{"formula": "tetragonal YSc2Ru2", "sg": "P4/mbm, No. 127", "xc": "r²SCAN", "interband ε2 (3 eV)": 20, "interband ε2 (5 eV)": 8.1}
{"formula": "La2MgZn4In3", "sg": "P-4m2", "xc": "r²SCAN", "interband ε2 (0.5 eV)": 55, "interband ε2 (0.75 eV)": 30, "interband ε2 (1 eV)": 25, "interband ε2 (1.25 eV)": 26, "interband ε2 (1.5 eV)": 21, "interband ε2 (2 eV)": 21}
{"formula": "monoclinic Ba2ZnSn2", "sg": "C2/m, No. 12", "xc": "r²SCAN", "interband ε2 (0.5 eV)": 12, "interband ε2 (0.75 eV)": 19, "interband ε2 (1 eV)": 15, "interband ε2 (1.25 eV)": 14, "interband ε2 (1.5 eV)": 16, "interband ε2 (2 eV)": 16}
{"formula": "orthorhombic Zr3NiS", "sg": "Pnma, No. 62", "xc": "r²SCAN", "interband ε2 (3 eV)": 15, "interband ε2 (5 eV)": 8.8}
{"formula": "La2CuZn3", "sg": "Pmm2", "xc": "r²SCAN", "interband ε2 (3 eV)": 6.5, "interband ε2 (5 eV)": 7.3}
{"formula": "orthorhombic Nb2RhAu2", "sg": "Immm, No. 71", "xc": "r²SCAN", "interband ε2 (0.5 eV)": 57, "interband ε2 (0.75 eV)": 42, "interband ε2 (1 eV)": 45, "interband ε2 (1.25 eV)": 42, "interband ε2 (1.5 eV)": 40, "interband ε2 (2 eV)": 21}
{"formula": "trigonal K3Sr(BO3)2", "sg": "P-3m1, No. 164", "xc": "r²SCAN", "interband ε2 (3 eV)": 0.00, "interband ε2 (5 eV)": 0.07}
{"formula": "In15GaBi4", "sg": "P4/mmm", "xc": "r²SCAN+rVV10", "interband ε2 (0.5 eV)": 200, "interband ε2 (0.75 eV)": 98, "interband ε2 (1 eV)": 72, "interband ε2 (1.25 eV)": 49, "interband ε2 (1.5 eV)": 37, "interband ε2 (2 eV)": 24}
{"formula": "cubic Mg2Zn11", "sg": "Pm-3, No. 200", "xc": "r²SCAN", "interband ε2 (3 eV)": 15, "interband ε2 (5 eV)": 2.1}
{"formula": "tetragonal CuAgAu2", "sg": "I4/mmm, No. 139", "xc": "r²SCAN", "interband ε2 (3 eV)": 8.3, "interband ε2 (5 eV)": 4.7}
{"formula": "tetragonal Sr2CaAg4Zn3", "sg": "P-4m2, No. 115", "xc": "r²SCAN", "interband ε2 (0.5 eV)": 108, "interband ε2 (0.75 eV)": 52, "interband ε2 (1 eV)": 38, "interband ε2 (1.25 eV)": 26, "interband ε2 (1.5 eV)": 17, "interband ε2 (2 eV)": 9.4}
{"formula": "Sr2Pt4CuP3", "sg": "P-4m2", "xc": "r²SCAN", "interband ε2 (0.5 eV)": 34, "interband ε2 (0.75 eV)": 19, "interband ε2 (1 eV)": 17, "interband ε2 (1.25 eV)": 16, "interband ε2 (1.5 eV)": 16, "interband ε2 (2 eV)": 16}